* HfO2 in Pca21, H–Al defect pair (H_i–Al_Hf), charge -1, spin 1/2, about C1 symmetry, nucleus: O with 1 H at 0.98 Å, 1 Al at 1.95 Å and 2 Hf at 2.37 to 2.40 Å, 2.37 Å from the atom with the most spin: HSE (remark: this charge is never the stable one; the electron may be partly the host's own) ¹⁷O isotropic hyperfine coupling constant -38.4 MHz, A_dip(¹⁷O) (A∥ = A_iso + 2A_dip) -1.10 MHz, eQV_zz/h at the ¹⁷O nucleus -4.88 MHz, η 0.77, Voronoi atomic spin population ρ 0.057 electrons, site-projected net spin of s character (PAW sphere) 0.004 electrons
* monoclinic ZrO2 in P21/c, Si–Nb defect pair (SiZr–NbZr), charge -1, spin 1, about C1 symmetry, nucleus: O with 3 Zr at 2.14 to 2.22 Å and 1 Nb at 2.21 Å, 2.21 Å from the atom with the most spin: PBEsol on HSE06 geometries ¹⁷O isotropic hyperfine coupling constant 1.21 MHz, A_dip(¹⁷O) (A∥ = A_iso + 2A_dip) -2.55 MHz, eQV_zz/h at the ¹⁷O nucleus -1.40 MHz, Voronoi atomic spin population ρ 0.056 electrons
* alpha-Al2O3 in R-3c, Ge–Ca defect pair (GeAl–CaAl), charge +1, spin 1/2, about C1 symmetry, nucleus: O with 4 Al at 1.84 to 1.98 Å, 2.8 Å from the atom with the most spin: DD-PBE0 on HSE06 geometries ¹⁷O isotropic hyperfine coupling constant -3.69 MHz, A_dip(¹⁷O) (A∥ = A_iso + 2A_dip) -3.80 MHz, eQV_zz/h at the ¹⁷O nucleus 2.24 MHz, Voronoi atomic spin population ρ 0.020 electrons
* ordered Hf0.5Zr0.5O2 in Pc, O–Ta defect pair (O_i–Ta_Hf), polar orthorhombic phase, Hf and Zr in alternate (001) planes, charge -2, spin 1/2, about C1 symmetry, nucleus: O with 1 Ta at 2.12 Å, 2 Zr at 2.17 to 2.21 Å and 1 Hf at 2.27 Å, 2.12 Å from the atom with the most spin: DD-PBE0 on HSE06 geometries ¹⁷O isotropic hyperfine coupling constant 0.43 MHz, A_dip(¹⁷O) (A∥ = A_iso + 2A_dip) -3.38 MHz, eQV_zz/h at the ¹⁷O nucleus 1.44 MHz, Voronoi atomic spin population ρ 0.034 electrons